Simulation summary

We ran r2SCAN meta-GGA on monoclinic Y2Mo3O12 [#15] and found that its bulk elastic modulus is 79 GPa. When cubic Cs2MgCdBr6 [#225] is calculated with r2SCAN+rVV10, the bulk elastic modulus is 31 GPa. When MgPo [R-3m] is calculated with r2SCAN meta-GGA, the bulk elastic modulus is 44 GPa. We ran r2SCAN+U on triclinic Pb5Ti5O14 [#1] and found that its bulk elastic modulus is 59 GPa.